We ran HSE06+D3 on Sc6S2Se2Te5 (space group C2/m) and found that its d<sub>min</sub>(Sc–first shell) is 2.452 Å.

When Y6ScInN8 (space group C2/m) is calculated with r²SCAN, the d<sub>min</sub>(Sc–first shell) is 2.335 Å and the longest Sc–neighbour distance in the first coordination sphere is 2.350 Å.

We ran HSE on Sn2BiScSe2S3 (space group Cm) and found that its d<sub>min</sub>(Sc–first shell) is 2.525 Å and its longest Sc–neighbour distance in the first coordination sphere is 2.876 Å.

We ran r²SCAN on monoclinic scandium gallium aluminum nitride ScGa<sub>2</sub>AlN<sub>4</sub> (space group Pm) and found that its d<sub>min</sub>(Sc–first shell) is 2.032 Å and its longest Sc–neighbour distance in the first coordination sphere is 2.140 Å.